Simulation summary

Compound  Case  Method  Remark  Base-10 logarithm of the uptake rate on Cu(111) relative to SiOCH at 150 °C  Base-10 logarithm of the uptake rate on Cu(111) relative to SiOCH at 250 °C
bare Cu(111) against SiOCH (modelled by methylated amorphous SiO2 with 2.8 Si-CH3 and 1.4 OH per nm²)  initial uptake of RuO4 after the inhibitor butanethiol (100 Pa; a full layer wherever it stays), p_precursor = 10 Pa  transition-state theory on rev-vdW-DF2//r2SCAN+rVV10 (no better than guessing on published processes)  this method missed its lab check on sticking probabilities; first steps on ideal surfaces, not a film's selectivity; one patch of a glass that a learned potential made; the slab may have a lower form; this approach missed its lab check on selectivity; uptake on Cu(111) is rough; uptake on SiOCH may be too low  4.4  3.5